Formula, Symmetry, System, Method, Remark, Result, experiment
ordered Cd0.875Hg0.125O, Cmmm, -, N12, doubtful: it includes the strain energy of another functional's geometry, formation energy -0.87 eV per atom, -
alpha-Cr, -, -, r2SCAN meta-GGA, -, lattice constant a 2.830 Å, a = 2.88 Å
Ba3O4Pb, Amm2, -, SevenNet-l3i5+D3(BJ) (machine-learned potential), doubtful: the cell and its end members may not have kept one structure, energy of mixing from PbO and BaO in the Pbcm structure -25.14 meV/atom, -
EuZn2Sn2, P4/nmm, "(100) surface, 9.1 Å film", HSE06 hybrid DFT, doubtful: it includes the strain energy of another functional's geometry, surface energy 0.58 J/m², -
F6Hg2TlW, Immm, "substitutional Cl impurity at the F site (site 1 of 2), 1 in 18", TM, -, density of states within about 0.4 eV of the Fermi level 0.788 states/eV per atom, -
BaGe6Ir4, I-42m, "neutral vacant Ir site, 33-atom cell, from the pure elements", r²SCAN+SOC, doubtful: it includes the strain energy of another functional's geometry, formation energy 2.14 eV, -
CoNiSc10, P-1, -, SevenNet-0 (machine-learned potential), -, transverse speed of sound in a polycrystal 1.935 km/s; elastic Debye temperature 233.9 K, -
Ge2Si3, C2/c, "(110) surface, 4.7 Å film, hydrogen-capped", HSEsol, -, electron affinity 2.50 eV, -
AgTi2Zr3, P4/mmm, -, MACE-MPA-0 (machine-learned potential), -, lowest optical phonon at the zone centre (negative if imaginary) 70.70 cm⁻¹, -
InS3Sc, P2_1/m, "2D slab, 1 layer", vdW-DF2, -, ionization energy 6.75 eV, -
NW2, P6_3/mmc, "substitutional S impurity at the N site, 1 in 8", TM, -, density of states within about 0.4 eV of the Fermi level 0.552 states/eV per atom, -
HfSn2S6, P-31m, "sheet, 1 layer", HISS, -, computed band gap 2.37 eV, -
Ag4Cu5, P3m1, -, HSE06 hybrid DFT, -, formation energy 0.09 eV per atom, -
ZrTiTe4, P2/m, "Y substituting for Zr, 1 in 4", optB86b-vdW, -, density of states within about 0.4 eV of the Fermi level 0.400 states/eV per atom, -
BaP2Zr, R-3m, "neutral vacant Ba site, 28-atom cell", DFT (PBEsol), -, density of states within about 0.4 eV of the Fermi level 0.361 states/eV per atom, -
Ga3Al2P4Sb, R3m, "(11-20) surface, 3.9 Å film", HISS, doubtful: it includes the strain energy of another functional's geometry, surface energy 0.64 J/m², -
cubic ClNaO3, -, "substitutional Sr impurity at the Na site, 1 in 8", SevenNet-0 (machine-learned potential), -, substitution energy -3.20 eV, -
AlCdCuTe3, Cm, "substitutional Mn impurity at the Cu site, 1 in 6", HSE06 hybrid DFT, "doubtful: the moment doesn't fit the electron count, so bands are partly filled on this k-mesh", computed widest gap near the Fermi level 1.373 eV; computed gap between filled and empty levels 0.000 eV; net spin moment of the cell 4.749 μB; largest spin moment on one atom 4.581 μB, -
CrFe3Ir4(100), I4/mmm, 3.7 Å film, DFT (PBEsol), doubtful, work function 5.11 eV, -
Gd2Ge3Pd4Si, Amm2, -, SevenNet-0 (machine-learned potential), -, volume 18.5 Å³ per atom, -
pyrite-type O2Sn, Pa-3, "substitutional As impurity at the O site, 1 in 16", HSE06 hybrid DFT, doubtful, computed widest gap near the Fermi level 0.965 eV, undoped O2Sn (P42/mnm): band gap = 3.5 eV (approximate)
Cl6CsInV(11-20), P312, 13.0 Å film, r2SCAN meta-GGA, not the ground state, magnetic moment 0.33 μB per atom, -
MgSc3Zn, -, "(010) film, about 10 Å thick ({001} on the underlying tetragonal axes)", HSE06 hybrid DFT, -, computed band gap 0.00 eV, -
AgCu4Ni(10-10), P-3m1, 9.0 Å film, PBEsol+DMFT, -, largest lasting moment of a d shell in the paramagnet 0.399 μB; largest instantaneous moment of a d shell 1.013 μB; mass enhancement of the quasiparticles 1.799, -
kyanite (Al2O5Si), P-1, "substitutional Mn impurity at the Al site (site 4 of 4), 1 in 8", N12, -, net spin moment of the cell 4 μB; largest spin moment on one atom 3.547 μB, -
LaOAt, -, sheet, optPBE-vdW, -, ionization energy 6.16 eV, -
In2Ni8P, P4/mmm, -, HSE06 hybrid DFT, -, density of states within about 0.4 eV of the Fermi level 0.365 states/eV per atom, -
beta-AuTi3, -, "substitutional Ru impurity at the Ti site, 1 in 24", r²SCAN+rVV10, -, substitution energy -0.58 eV, -
CoGa6La, P4/mmm, "neutral vacant Ga site (next to 2 Co and 3 Ga), 32-atom cell, from the pure elements", PET-OMat-S (machine-learned potential), -, formation energy 1.38 eV, -
2H-S2Ta, -, "substitutional Si impurity at the S site, 1 in 16", rev-vdW-DF2, -, density of states within about 0.4 eV of the Fermi level 0.643 states/eV per atom, -
Al5NiRu4, P4/mmm, "substitutional Cu impurity at the Ni site, 1 in 4", DFT (PBEsol), -, density of states within about 0.4 eV of the Fermi level 0.605 states/eV per atom, -
CoTa2Ti2, I4/mmm, -, WC, "doubtful: the average over energy may be far from the value at the Fermi level itself, and can even change the other way", density of states within about 0.4 eV of the Fermi level 1.139 states/eV per atom, -